Ir6YbSi4 (P-6m2, #187) by DFT-r2SCAN → net spin moment 0.00 Bohr magnetons per atom
TaY2LiO6 (R3, #146) by DFT-r2SCAN → principal EFG component Vzz at the Li site 0.177 ×10²¹ V/m², electric field gradient asymmetry η at the lithium nucleus 0.00, absolute value of the nuclear quadrupole coupling constant of lithium 0.171 MHz, highest Li NQR frequency 0.086 MHz, principal EFG component Vzz at the Ta site 9.16 ×10²¹ V/m², electric field gradient asymmetry η at the tantalum nucleus 0.00